Calculated properties

compound, space group, system, method, result
In2Ga2As3Sb, P3m1, -, PET-OMat-S (machine-learned potential), lowest zone-center optical phonon frequency (negative if imaginary) 34.79 cm^-1
HgRuBa2N, P4/mmm, -, DFT-LDA, lowest zone-center optical phonon frequency (negative if imaginary) 19.01 cm^-1
InBr, Cmcm, -4.5% biaxial strain in the (010) plane, DFT-LDA, lowest zone-center optical phonon frequency (negative if imaginary) 28.83 cm^-1
Ag3CdLaSi2, Amm2, -, SevenNet-l3i5 (machine-learned potential), lowest zone-center optical phonon frequency (negative if imaginary) 64.89 cm^-1
AgC5N6H3, P21/c, -, r²SCAN, "lowest zone-center optical phonon frequency (negative if imaginary) 16.93 cm^-1; mean clamped-ion dielectric constant 3.559; n_avg (long-wavelength limit, mean over directions) 1.887"
Cu5CaAs4, P-3m1, -, PET-MAD-S 1.6 (machine-learned potential), lowest zone-center optical phonon frequency (negative if imaginary) -45.53 cm^-1
PdMg2Ba, Cmcm, -, PET-OMat-S (machine-learned potential), lowest zone-center optical phonon frequency (negative if imaginary) 56.12 cm^-1
ZnHg4S2Se3, I-4m2, -, SevenNet-l3i5 (machine-learned potential), lowest zone-center optical phonon frequency (negative if imaginary) 18.05 cm^-1